compound  space group  theory  result
Zr2Pd3Ag  P4mm  DFT (r2SCAN)  shortest Zr–Pd distance 2.77 Å; smallest palladium–palladium separation d$_{min}$ 2.84 Å; shortest Pd–Ag distance 2.85 Å
C10H13Cl2N3O4  P-1  r2SCAN+rVV10  shortest H–O distance 0.97 Å; shortest H–N distance 1.02 Å; shortest C–H distance 1.08 Å; shortest C–O distance 1.26 Å; shortest C–N distance 1.32 Å; smallest carbon–carbon separation d$_{min}$ 1.38 Å
Zr$_6$Fe$_2$Ga  Immm, #71  DFT (r2SCAN)  smallest iron–iron separation d$_{min}$ 2.39 Å; shortest Zr–Fe distance 2.60 Å; shortest Fe–Ga distance 2.87 Å; shortest Zr–Ga distance 2.87 Å
Cu3B7O13Br  F-43c  DFT (r2SCAN)  shortest B–O distance 1.43 Å; shortest Cu–O distance 2.00 Å; shortest Cu–Br distance 2.99 Å
Ta$_2$NbRu  Fm$\bar{3}$m, #225  DFT (r2SCAN)  shortest Ta–Nb distance 2.78 Å; shortest Ta–Ru distance 2.78 Å
Y6AlSb2  P-62m  r2SCAN+rVV10  shortest Y–Al distance 2.98 Å; shortest Y–Sb distance 3.13 Å
SrIr$_3$Ga$_4$  P4/mmm, #123  DFT (r2SCAN)  smallest iridium–iridium separation d$_{min}$ 2.48 Å; shortest Ir–Ga distance 2.55 Å; shortest Sr–Ir distance 3.25 Å
Sc2IrAl3  P63/mmc  DFT (r2SCAN)  shortest Ir–Al distance 2.60 Å; shortest Sc–Al distance 3.01 Å
trilithium niobate (Li$_3$NbO$_4$)  C2/m, #12  DFT (r2SCAN)  shortest Nb–O distance 1.93 Å; shortest Li–O distance 1.99 Å
Mg$_5$In  Cmmm, #65  DFT (r2SCAN)  shortest Mg–In distance 3.12 Å; smallest magnesium–magnesium separation d$_{min}$ 3.14 Å
Sc2Pt12Ge7  P-6  DFT (r2SCAN)  shortest Pt–Ge distance 2.39 Å; shortest Sc–Pt distance 3.01 Å
Rb2BiWO4(PO4)  Ibca  DFT (r2SCAN)  shortest P–O distance 1.54 Å; shortest W–O distance 1.77 Å; shortest Bi–O distance 2.37 Å; shortest Rb–O distance 2.84 Å